Hg4SeS3 [Pmn21] was studied in r2SCAN, where its shear modulus equals 14 GPa and its elastic modulus equals 39 GPa.